vdW-DF run on In2Ti2O7 (space group C2/m), +1% isotropic strain within the (001) plane finished: E(ε) − E(0) = 1.502 meV/atom, average in-plane stress (σxx + σyy)/2 (tensile > 0) = 1.621 GPa
TPSS run on zinc-blende TaN (space group F-43m) finished: theoretical band-gap energy = 0.0 eV [measured: TaN (ε, hexagonal B35): band gap 0 eV (a metal, no gap)]
MS0 run on Sn6Ge5Pb (space group P3m1) finished: N(E) within ~0.4 eV of EF = 0.197 states/eV per atom
HSE06 run on TaCo2Ni (space group I-4m2), +3% shear strain between [100] and [001] finished: magnetic moment per atom = 0.6 μB/atom